Compound; System; Method; Remark; Result
H-terminated Si(100)-(2×1), one H per surface dimer atom; reaction HfI4 → HfI3* + I* (opening one of the surface's Si-Si bonds), 1.18 nm² cell; optB88-vdW//r²SCAN+rVV10; "r2SCAN+rVV10 missed its lab check on barriers; a lower path may exist"; "energy barrier with respect to the adsorbed state 2.26 eV; transition-state energy relative to the separated reactants 1.63 eV"
electron-impact ion-pair formation from gas-phase WCl3(OH) giving WCl2(OH)⁺ and Cl⁻; -; B2GP-PLYP-D3(BJ)//ωB97X-D3(BJ); "not checked against measurements; a ground state's spin is unsure"; thermochemical threshold at 0 K 7.89 eV
P21/c monoclinic phase of Hf0.5Zr0.5O2 with Yb dopants at 18.8% of cation sites and charge-neutralizing O vacancies at 4.69% of sites; stress-free, one quasi-random Hf13Zr13Yb6O61 cell; HSE06; the monoclinic phase is strongly distorted; "direction-averaged clamped-strain static permittivity 17.5; lowest eigenvalue of the clamped static dielectric tensor 15.7; intermediate principal static dielectric constant (strain-clamped) 17.7; largest principal static dielectric constant at fixed strain 19.1"
the gas-phase reaction MoF5(hmds) → MoF5 + hmds; hmds: bis(trimethylsilyl)amido; ωB97M(2)//PBE0-D3(BJ); not checked against measurements; bond dissociation enthalpy (BDE) at 298 K 262.1 kJ mol⁻¹
amorphous HfO2 with 6.7 OH/nm²; "reaction O-H* + Hf(NMe2)4 → O-Hf(NMe2)3* + HNMe2 (Hf(NMe2)4 = tetrakis(dimethylamido)hafnium) at a full inhibitor layer of 2,2,6,6-tetramethyl-3,5-heptanedione (enol) (bound by Hthd + OH* → C11H19O2* + H2O; 1.7 per nm²), 1.19 nm² cell, gas at 10 Pa"; transition-state theory on r²SCAN+rVV10; "not checked against measurements; a surface atom is drawn up, over an unknown barrier; an unconfirmed saddle; one patch of a glass that a learned potential made; with estimated vibrations"; "log10(r_net / s⁻¹) per site at 150 °C, competing reactions neglected -20.3; log10(r_net / s⁻¹) per site at 250 °C, competing reactions neglected -17.5; log10(r_net / s⁻¹) per site at 350 °C, competing reactions neglected -15.5"
cleavage of hydrogen from surface-bound SiHBr, with SiBr and H both staying adsorbed, on TaSi2(10-12) terminated by silicon; -; RPBE//rev-vdW-DF2; "not checked against measurements; the surface itself rearranges"; reaction energy at infinite separation of the adsorbed species -0.23 eV
gas-phase reaction Rh(allyl)(C2H4)2 + H2 → RhH(C2H4)2 + propene; -; transition-state theory on ωB97M(2)//PBE0-D3(BJ); "not checked against measurements; the saddle lies below the separated products; oxidative addition wasn't searched"; "log10 of the rate per molecule in s⁻¹ at a co-reactant partial pressure of 100 Pa and 200 °C -1.4; log10 of the rate per molecule in s⁻¹ at a co-reactant partial pressure of 100 Pa and 300 °C -0.5; log10 of the rate per molecule in s⁻¹ at a co-reactant partial pressure of 100 Pa and 400 °C 0.1"
acid dissociation C2H5N4⁺ ⇌ C2H4N4 + H⁺ in water; ligand, in any protonation state: 3-amino-1,2,4-triazole; r²SCAN-D4/SMD//B3LYP-D4 with 12 explicit outer waters; the method's mean absolute error on like measurements is 2.0 log units; acid ionization constant (pK_a) at 25 °C 3.6
O vacancy with added N near the interface of monoclinic HfO2(001) on amorphous SiO2; 0.2 Å into the monoclinic HfO2 from interface 1; HISS; "one site in one model; a metastable level in HSE06; the same calculation in HSE06 missed its lab check"; Et − EV (0/-1, m-HfO2) 2.84 eV
gaseous AlCl3(C2H4); name: trichloro(ethylene)aluminium; binary-encounter-Bethe (BEB) theory on Hartree-Fock orbitals with an ωB97M-V threshold; not checked against measurements; "total electron-impact ionization cross section at 100 eV 15.7 Å²; total electron-impact ionization cross section at 200 eV 12.2 Å²; total electron-impact ionization cross section at 500 eV 6.99 Å²; total electron-impact ionization cross section at 1000 eV 4.20 Å²"
polar orthorhombic (Pca21) Hf0.5Zr0.5O2 with Gd on 6.25% of the cation sites and compensating vacancies on 1.56% of the O sites; (001) film at -1% biaxial strain, one quasi-random Hf15Zr15Gd2O63 cell, uniform polarization reversal with the polar and spacer layers swapping roles; PBEsol; not checked against measurements; "ferroelectric switching barrier 48.4 meV per formula unit; energy difference between the reversed and initial states at fixed dopant positions 22.1 meV per formula unit; half the switched polarization along c 51.6 μC/cm²"
c-BP; Sb(B), neutral; r²SCAN + T-matrix and Boltzmann transport; "this method missed its lab check; rough, as its electronic state depends on the k-points"; "lattice thermal conductivity at room temperature for a defect concentration of 1 × 10¹⁷ cm⁻³ 469 W m-1 K-1; phonon thermal conductivity at room temperature and a defect density of 1 × 10¹⁸ cm⁻³ 444 W m-1 K-1; κph (T = 300 K, n_def = 1 × 10¹⁹ cm⁻³) 330 W m-1 K-1; phonon thermal conductivity at room temperature and a defect density of 1 × 10²⁰ cm⁻³ 125 W m-1 K-1"
Cl atom loss from gaseous TeOCl to form TeO; -; B2GP-PLYP-D3(BJ)//ωB97X-D3(BJ); not checked against measurements; dissociation energy at 0 K 2.40 eV
the gas-phase ligand exchange Zn(C2H5)2 + BH3 → ZnH(C2H5) + BH2CH2CH3; -; PBE0-D3(BJ)//ωB97X-D3(BJ); not checked against measurements; enthalpy of reaction at 298 K -43.3 kJ mol⁻¹
wurtzite Al0.67Sc0.33N with 18.8% Be on the cation sublattice compensated by V_N on 6.25% of N sites; stress-free, one quasi-random Al23Sc16Be9N45 cell; r2SCAN; not checked against measurements; "lattice parameter a 3.303 angstrom; lattice parameter c 4.777 angstrom"
H-covered Ge(001)-2×1; reaction H* + H* → H2(g) (recombinative desorption) with one atom from each of two neighbouring top atoms that aren't dimerised (GeH-H and SnH-H), 2.56 nm² cell; HSE06-D3(BJ)//r²SCAN+rVV10; not checked against measurements; "reaction energy to the separated products -0.23 eV; energy change of reaction up to the adsorbed products -0.29 eV; desorption energy of the volatile product 0.06 eV"
neutral P atom interacting with a neutral Cl atom in vacuum; lowest electronic state found, spin-unrestricted; scalar-relativistic r²SCAN; -; "expectation value of the total spin-squared operator S² at r = 0.15 Å 0.00; expectation value of the total spin-squared operator S² at r = 0.2 Å 0.00; expectation value of the total spin-squared operator S² at r = 0.25 Å 0.00; expectation value of the total spin-squared operator S² at r = 0.3 Å 0.00; expectation value of the total spin-squared operator S² at r = 0.35 Å 0.00; expectation value of the total spin-squared operator S² at r = 0.4 Å 1.00"
Sc_Ga at the 180° domain wall parallel to (21-30) in hexagonal wurtzite GaN; an IDB* with a kink every 2½ cells, whose step moves those kinks, charge 0, one defect per 87 Å² of wall; r²SCAN+rVV10; not checked against measurements; "domain-wall binding energy of the defect (positive = bound) 0.128 eV; abs(ΔE) between the two domains 0.000 eV"
InGaZnO4 with an amorphous structure; "O atom (bonded to 1 In, 1 Ga and 2 Zn; 2.97 Å from the defect) at interstitial H (charge -1; as H on metal; nearest metals Ga at 1.7 Å, Zn at 1.7 Å, Ga at 3.0 Å, In at 3.3 Å and Ga at 3.4 Å)"; r2SCAN; "not checked against measurements; a learned potential made the glass; the structure isn't a minimum in HSE06; usually not the lowest form at this charge; without the cell's charged background, about 0.2 eV higher per unit of positive charge; with the core hole its sign may differ"; "initial-state O 1s core-level binding energy shift relative to the O average in the defect-free film 0.13 eV; initial-state O 1s core-level shift (CLS) from the same atom's binding energy in the pristine structure -0.09 eV"
neutral Cr atom interacting with a neutral Br atom in vacuum; lowest electronic state found, relative to the separate atoms; scalar-relativistic LDA; not checked against measurements; potential energy of interaction with the atoms 2 Å apart -3.296 eV
NH3 adsorbed on fluorinated bixbyite Y2O3(111), with 3.1 bridging F per nm²; coverage 0.52 per nm², intact; r²SCAN+rVV10; -; "E_def(surface) 0.10 eV; distortion energy of the adsorbate, E_dist,ads 0.01 eV; interaction energy of the strained adsorbate and surface in the distortion/interaction analysis -1.14 eV; E_ads,nl (nonlocal dispersion part of the adsorption energy) -0.11 eV; ΔZPE of adsorption 0.10 eV; harmonic wavenumber of the highest-frequency adsorbate mode 3582 cm^-1"
self-trapped holes (a peroxide at charge +2) in amorphous In-Ga oxide (In:Ga = 1:2); on atoms within a few Å of an O site at the top of the valence band, originally bonded to Ga at 1.95 Å, In at 2.14 Å, In at 2.23 Å, Fermi level at the conduction band minimum, against the perfect film; HSE06; "a learned potential made the glass; not checked against measurements, and a related check on crystals missed; one site in one model"; energy required to form the defect in charge state +2 2.98 eV
Co(tmeda)Cl2 adsorbed on Si-terminated CoSi2(111); tmeda: tetramethylethylenediamine; rev-vdW-DF2; some starts fell apart, so it may be short-lived; longest Co-Cl bond length in the adsorbate 2.38 angstrom
the first intermediate in the aqueous cleavage of the Y-O bond of YCl2(H2O)-OY(OH)2(H2O) (a cluster model of Y2O3) by H3PO4; "3 further explicit waters, etchant at 1 mol/L, a path on which the metal first binds the new group; at this point: with the bond whole and a new group other than water on the metal"; ωB97M-V/SMD//B3LYP-D4; -; "WBI of the Y–O bond to the leaving group 0.42; intrinsic atomic orbital partial charge on the central yttrium atom 1.20 e; intrinsic atomic orbital (IAO) charge of the departing oxygen -0.81 e"